DFT-HSE06 gives ordered In$_{0.625}$Al$_{0.375}$N (Cm) a mean distance from the N site to its 4 nearest neighbours of 2.062 Å.
r2SCAN+D3(BJ) gives Cu2SbNS8 (C2) a mean distance from the N site to its 4 nearest neighbours of 1.796 Å.
DFT-r2SCAN gives Ga$_{2}$InNAs$_{2}$ (Cm) a mean distance from the N site to its 4 nearest neighbours of 2.106 Å.
DFT-r2SCAN gives Ga$_{2}$NSb (Cm) a mean distance from the N site to its 4 nearest neighbours of 1.966 Å.
DFT-r2SCAN gives In$_{4}$PN$_{3}$ (Cm) a mean distance from the N site to its 4 nearest neighbours of 2.213 Å.
DFT-r2SCAN predicts that Al$_{2}$GaInN$_{4}$ (Cm) has a mean distance from the N site to its 4 nearest neighbours of 1.977 Å.